{"compound": "HfO₂(1̄11) (monoclinic, fluorinated, F coverage 18.3 nm⁻²)", "system": "I atom (bonded to Hf; one of 3 alike) of intact adsorbed HfI4, coverage = 0.76/nm2", "method": "r2SCAN ΔSCF on r2SCAN+rVV10 geometries", "remark": "not checked against measurements; the surface is metastable, as it has a lower form; at best metastable, as a reacted form is lower; a bond of the surface opens", "I 3d5/2 core-electron binding energy shift (ΔCEBE) relative to I bound to Hf in an isolated HfI₄ molecule [eV]": -1.16, "initial-state component of the I 3d5/2 binding energy shift with respect to I bound to Hf in gaseous HfI₄ [eV]": -0.33, "final-state effect on the I 3d5/2 core-electron binding energy shift from I bonded to Hf in gaseous HfI₄ [eV]": -0.83}
{"compound": "α-quartz SiO2", "space_group": "P3221", "system": "Mg on Si's site next to interstitial Li, net spin 2 μB at charge +1 and 1 μB at charge 0", "method": "HSE06", "remark": "the spin is unsure; the carrier changes its orbital on the way; such barriers missed their lab check, and real ones can be far lower", "ΔEb for h⁺ capture (Marcus), initial charge state 0 [eV]": 0.00}
{"compound": "Sn at the Σ9 symmetric tilt grain boundary with [11̄0] tilt axis and (114) habit plane in fcc Ir", "system": "Ir substitutional site, 0.9 Å off the boundary plane, 1 solute/1.25 nm²", "method": "r2SCAN", "remark": "this method missed its lab check", "segregation energy relative to a substitutional site in bulk Ir (negative = favorable segregation) [eV]": -1.07}